First-principles data

DD-RSH-CAM predicts that Cl incorporated on the O sublattice (ClO) in sinoite (disilicon dinitride oxide) (remark: the carriers may be the host's own; a further charge may be stable; this method missed its lab check) has a max. stable charge state q of 1 e and a lower limit of the stable charge states of -1 e.
r²SCAN+rVV10 with HSE06 band edges predicts that Au incorporated on the Zn sublattice (AuZn) in zinc telluride (remark: this method missed its lab check) has a max. stable charge state q of 0.00 e and a lower limit of the stable charge states of -1 e.